* Sn3Ge3Se4Te2 [Cm], As substituting for Te (next to 4 Ge and 2 Sn), 1 in 6: PET-MAD-S 1.6 (machine-learned potential) substitution energy 0.40 eV
* ordered Ni$_2$Ge$_{0.5}$Si$_{0.5}$ [#99], substitutional Pt on the Ni site (12-fold site), 1 in every 16 substituted: r2SCAN+rVV10 (remark: doubtful: it includes the strain energy of another functional's geometry) substitution energy 0.29 eV